Calculated properties

According to CCSD(T)//ωB97X-D3(BJ), the gas-phase ligand exchange AlH(CH3CH(CH3)O)(CH3) + SiH4 → AlH2(CH3CH(CH3)O) + SiH3CH3 (remark: not checked against measurements) has an activation enthalpy at 298 K (from separated reactants, singlet path) of 110.9 kJ/mol.
At the r2SCAN+rVV10 level, trisilylamine adsorbed on hydroxylated bixbyite In2O3(111), with 3.4 bridging OH per nm² (coverage 0.56 × 10¹⁴ cm⁻², molecular state) (remark: at best metastable, as a reacted form is lower in r2SCAN+rVV10; a bond of the surface opens) shows a deformation energy of the surface of 1.93 eV, a deformation energy of the adsorbate of 3.97 eV, an interaction energy of the deformed adsorbate and surface of -7.40 eV and a nonlocal dispersion term of the adsorption energy of -0.62 eV.
At the r2SCAN+rVV10 level, Er:HfO2 in the antipolar Pbca phase, 6.25 cation% Er, with compensating V_O on 1.56% of O sites (-2% biaxial strain relative to the polar phase's (001) plane, lowest-energy orientation for this phase, one Hf30Er2O63 SQS cell) shows a volume per cation site of 33.24 Å³ and a mean in-plane stress (positive if tensile) of -0.3 GPa.
According to BEEF-vdW on rescaled rev-vdW-DF2 geometries, Ir in place of one Co atom 0.9 Å below the Co/Si-terminated CoSi(100) surface (remark: the same calculation in rev-vdW-DF2 missed its lab check on pure metals; the clean slab may be magnetic) has a substitution energy (Ir taken from solid Ir, Co returned to ferromagnetic solid Co) of -0.25 eV.
At the DD-RSH-CAM level, Co at an interstitial site (Co_{i}) in cubic ordered ZnSe0.25S0.75 (P-43m) (chemically ordered alloy) shows a distance from the Co atom to its nearest neighbour, S (charge +2) of 2.34 Å and a distance from the Co atom to its nearest neighbour, Zn (charge +1) of 2.58 Å.
According to RPBE on rescaled rev-vdW-DF2 geometries, outward diffusion of F at the Ni/Si-terminated NiSi(010) surface (axes b < a < c, 1.7 F atoms/nm², from its most stable site 2.15 to 4.3 Å deep to that up to 2.15 Å deep) (remark: not checked against measurements; a lower route may have been missed; the saddle leads to a state with a displaced host atom; not the effective barrier, as the route passes a lower minimum that would trap the atom) has an energy of the saddle point relative to the starting site (without zero-point energy) of 0.18 eV.
According to PBEsol, cubic cobalt disilicide (Fm-3m) (cubic fluorite phase, [211] tensile loading, zero lateral and shear stresses) (remark: not checked against measurements; in r2SCAN an instability sets in before the peak) has an engineering tensile strain at the peak stress of 25 %.
According to transition-state theory on PBEsol, a single Ta adatom at an A step (with a square microfacet) of Pd(111) (remark: the same calculation in r2SCAN+rVV10 missed its lab check on barriers; the adatom is metastable, as it's lower once it enters or rearranges the surface; the prefactor is assumed, and may be tenfold off) has a rate per path of descending the step by exchange (25 °C) of 4e+07 s⁻¹, a rate per path of descending the step by exchange (100 °C) of 3.9e+08 s⁻¹, a rate per path of descending the step by exchange (250 °C) of 5.1e+09 s⁻¹ and a rate per path of descending the step by exchange (400 °C) of 2.1e+10 s⁻¹.